PET-OMat-S (machine-learned potential) predicts that stannite Cu2HgSiTe4 in I-42m (+0.8% uniaxial strain along [100]) (remark: without LO-TO splitting) has a highest zone-center phonon frequency of 333 cm⁻¹.

vdW-DF2 predicts that SnSe2 in I-42d (uniaxial strain ∥ [110]: -4.5%, transverse dimensions constant) (remark: doubtful: it relaxed to a cell whose proportions differ from the given one's by over 8%) has a lowest optical phonon at the zone centre (negative if imaginary) of 17.21 cm⁻¹.

r2SCAN gives ordered Hf0.25Zr0.75Al in Cm a volume of 19.4 Å³ per atom.

HSE06 predicts that ordered Hf0.5Ti1.5NbN3 in P312 (cell parameters taken from HfNb2Mo3N6) has a calculated band gap of 0.00 eV.

PBEsol predicts that Rh7Al in Fm-3m has a density of states within about 0.2 eV of the Fermi level of 0.955 states/eV per atom, a shear modulus (Hill average) of 152.6 GPa, a Young's modulus (Hill average) of 386.1 GPa, an elastic constant C11 of 412.2 GPa, an elastic constant C12 of 204.3 GPa and an elastic constant C44 of 197.4 GPa.

PET-MAD-S 1.6 (machine-learned potential) gives TiNbMoCu in F-43m (ε_biax = +1% in the (001) plane, all other strains zero) a lowest optical phonon at the zone centre (negative if imaginary) of 163.0 cm⁻¹.

HSE06 predicts that BaSrCdP2 in Cmc21 has a calculated band gap of 1.59 eV.

r2SCAN gives La2TeH4 in R-3m (remark: doubtful) a mean electron effective mass of 0.76 electron masses.